1. tetragonal Cr14MoW in P4/mmm: r2SCAN states at the Fermi level per eV per atom of its element (W 5d) 0.10, states at the Fermi level per eV per atom of its element (Mo 4d) 0.12, states at the Fermi level per eV per atom of its element (Cr 3d) 0.10